Within MS-B86bl, V$_3$AuCu [I4mm] is found to have a formation energy from the elements of -0.10 eV per atom.
Within MS-PBEl, Y$_5$AsSb$_4$ [I4/mmm] (remark: doubtful: it includes the strain energy of another functional's geometry) is found to have a formation energy from the elements of -1.27 eV per atom.
Within r2SCAN+D3(BJ), BaCuSi [P$\bar{6}$m2] is found to have a formation energy from the elements of -0.30 eV per atom.
Bi$_2$Se$_2$Te [I4/mmm] was studied in HSE06, where its formation energy from the elements equals -0.04 eV per atom. In the lab, Bi2Se2Te (R-3m) shows a formation enthalpy of -128 kJ/mol.
MoSbF$_6$ [R$\bar{3}$] was studied in r2SCAN+rVV10, where its formation energy from the elements equals -2.45 eV per atom.
AuCuInGaTe$_4$ [I$\bar{4}$] was studied in r2SCAN+rVV10+SOC, where its formation energy from the elements equals -0.27 eV per atom.
Within RPA@r2SCAN, La$_2$Ni$_3$Ge [R$\bar{3}$m] is found to have a formation energy from the elements of -0.34 eV per atom.
Within r²SCAN, PbFCl-type SrFI is found to have a formation energy from the elements of -3.23 eV per atom.
Within LDA, AgGaP$_2$Se$_4$S$_2$ [C2] is found to have a formation energy from the elements of -0.26 eV per atom.
Within SCAN, TiCr$_5$ [C2/m] (remark: doubtful: it includes the strain energy of another functional's geometry) is found to have a formation energy from the elements of 0.02 eV per atom.
Within HSE06, Mn2BiS [R-3m] is found to have a formation energy from the elements of -0.52 eV per atom.
Within r²SCAN, CrNbC$_2$ [Pmm2] is found to have a formation energy from the elements of 0.03 eV per atom.
Within AM05, Al2SiTe [I-42d] (remark: doubtful: it includes the strain energy of another functional's geometry) is found to have a formation energy from the elements of -0.05 eV per atom.
Within PBEsol, Sc$_2$AlIn [Fm$\bar{3}$m] is found to have a formation energy from the elements of -0.46 eV per atom.
Within r2SCAN+rVV10+SOC, AgCuZnPbSe$_4$ [I$\bar{4}$] (remark: doubtful: it includes the strain energy of another functional's geometry) is found to have a formation energy from the elements of -0.34 eV per atom.
Within SCAN+rVV10, MgZnIn4O8 [R3m] (remark: doubtful: it includes the strain energy of another functional's geometry) is found to have a formation energy from the elements of -2.01 eV per atom.
Within LDA, Ca2LaSe3 [Immm] is found to have a formation energy from the elements of -2.06 eV per atom.
Within LDA, YScGe$_2$ [Amm2] is found to have a formation energy from the elements of -0.94 eV per atom.
orthorhombic Bi3AlGa2 [Pmm2] was studied in r²SCAN, where its formation energy from the elements equals -0.01 eV per atom.
B$_4$PAs$_2$Sb [R3m] was studied in MS0, where its formation energy from the elements equals -0.03 eV per atom.
CdSnZn$_2$Te$_4$ [I$\bar{4}$] was studied in r2SCAN+D3(BJ)-ATM, where its formation energy from the elements equals -0.34 eV per atom.
Within PBEsol, Ag$_2$PtCuAl$_2$ [C2] is found to have a formation energy from the elements of -0.31 eV per atom.
Mo$_2$RhCo [Pmmm] was studied in PET-OMat-S (machine-learned potential), where its formation energy from the elements equals -0.06 eV per atom.
Within rVV10, N$_2$Te$_3$O [Cc] is found to have a formation energy from the elements of 0.36 eV per atom.
Within r²SCAN, Au$_2$CdSiSe$_2$Te$_2$ [Fmm2] is found to have a formation energy from the elements of -0.20 eV per atom.
MgPtCuIn [F$\bar{4}$3m] was studied in SG4, where its formation energy from the elements equals -0.40 eV per atom.
Within r²SCAN, LaFe$_2$C$_2$ [I4/mmm] is found to have a formation energy from the elements of -0.12 eV per atom.
Within LDA, ScZr2Zn6 [P6/mmm] (remark: doubtful: it includes the strain energy of another functional's geometry) is found to have a formation energy from the elements of -0.31 eV per atom.
Within SevenNet-0 (machine-learned potential), CdPtNiPb [F$\bar{4}$3m] is found to have a formation energy from the elements of -0.01 eV per atom.
Sr$_4$PbSe$_5$ [I4/m] was studied in LDA, where its formation energy from the elements equals -1.80 eV per atom.
Within LDA, ScAl$_2$Si$_2$ [P$\bar{3}$m1] is found to have a formation energy from the elements of -0.34 eV per atom.
SrCa3Sb8 [Cm] was studied in HSE06, where its formation energy from the elements equals -0.70 eV per atom.